First-principles data

Formula & Symmetry & Case & Functional & Remark & Magnetic moment [μB per atom] \\
\hline
Y$_4$RuCu$_3$ & - & (110)-cut slab, ≈7 Å thick, Cu → Mn substitution at the outermost Cu sites & HSE06 hybrid DFT & - & 0.9 \\
HoOH & F-43m & - & BEEF-vdW & - & 1.3 \\
RhMnNi2Se8 & C2/m & - & r2SCAN meta-GGA & not the ground state & 0.2 \\
FePd3 & R-3m & (11-20) surface, 5.4 Å film & HSE06 hybrid DFT & doubtful: the cells may be in different spin or electronic states, so their differences needn't come from the stated change & 1.1 \\
KFeMo2O8 & P-3m1 & (10-10) surface, 9.8 Å film & r2SCAN meta-GGA & doubtful: two programs disagree under PBEsol & 0.4 \\
Fe$_2$Nb$_2$O$_7$ & C2/m & (010) surface plane, 8.1 Å thick & MVS & - & 0.7 \\
NbVAs$_2$Te$_2$ & C2/c & - & DFT-LDA & - & 0.2 \\
hcp Ni & P63/mmc & (10-11) surface, 9.4 Å film & vdW-DF2 & - & 0.7 \\
CoPd$_2$Ni$_5$ & C2/m & - & GGA-PBEsol & - & 0.7 \\
Co3Pt2Al & P4/mmm & - & BLYP & - & 0.7 \\
Mn$_2$Fe$_2$Co & R-3m & (10-11) surface plane, 4.2 Å thick & GGA-PBEsol & doubtful & 1.4 \\
NiNbO$_4$ & C2/m & (100) surface plane, 11.4 Å thick & r2SCAN meta-GGA & - & 0.2 \\
Ti4NiBi2 & I4/mcm & (101) surface, 10.8 Å film & GGA-PBEsol & - & 0.1 \\
NaNiO$_2$ & P2$_1$/c & - & r2SCAN meta-GGA & - & 0.2 \\
VNiPtSi$_3$ & I2$_1$2$_1$2$_1$ & - & r2SCAN meta-GGA & - & 0.2 \\
FeCo$_3$Ni$_8$ & P-31m & - & r²SCAN+rVV10 & - & 1.2 \\
IrCo & - & (010)-cut slab, approximately 8 Å in thickness, {0001}-oriented in the parent hexagonal frame, nickel in place of the outermost cobalt & r2SCAN meta-GGA & - & 0.8 \\
Fe$_3$Al$_2$ & Fdd2 & (010) surface plane, 6.1 Å thick & GGA-PBEsol & doubtful: the cells may differ in a second way, such as a distortion that only some of them made, so their differences needn't come from the stated change & 1.2 \\
Ti$_3$Cr$_5$ & Im-3m & - & GGA-PBEsol & doubtful & 0.3 \\
Ba2RuAlO6 & Fm-3m & - & HSE06 hybrid DFT & not the ground state & 0.3 \\
MnAl & Pmma & (100) surface plane, 21.3 Å thick & r2SCAN meta-GGA & - & 1.5 \\
SrFeRhAs$_2$ & I-4m2 & (100) surface plane, 6.0 Å thick & GGA-PBEsol & - & 0.4 \\
Cr$_2$AlC & R3m & (11-20) surface plane, 4.2 Å thick & r2SCAN meta-GGA & - & 0.5 \\
Mg$_2$FeGa$_3$ & P6$_3$/mmc & (10-10) surface plane, 13.5 Å thick & GGA-PBEsol & - & 0.2 \\